OH-terminated α-cristobalite SiO2(101) with 4.9 single Si-OH groups per nm², band of the O-H stretch of weakly hydrogen-bonded OH bonded to Si (the lower in wavenumber of 2 such; 2 modes per cell) at the reacting site before the step O-H* + SiMe2(NMe2)2 → O-SiMe2(NMe2)* + HNMe2, A_cell = 1.6 nm²
functional: rev-vdW-DF2
remark: not checked against measurements
infrared band strength per cell for out-of-plane polarisation: 33 km/mol